{"formula": "ScGe2TaO8", "sg": "I-4m2", "xc": "r2SCAN meta-GGA", "dominant Raman mode frequency [cm-1]": 377, "% of total integrated Raman intensity in the dominant peak": 26, "Raman efficiency dS/dΩ of the most intense line [×10⁻⁹ per cm per sr]": 150, "total Raman efficiency S_tot [×10⁻⁹ per cm per sr]": 570, "mean optical dielectric constant": 4.36}